First-principles data

GGA-PBE predicts that Pt3Cd3In2 (Pmm2) (-1.5% uniaxial strain along [010], other dimensions held) has a density of states within about 0.2 eV of the Fermi level of 0.415 states/eV per atom, an energy relative to the unstrained cell of 1.761 meV/atom and a uniaxial stress, positive in tension of -1.662 GPa.
GFN1-xTB (tight binding) gives InGa3N3Sb (P3m1) a volume of 15.6 Å³ per atom.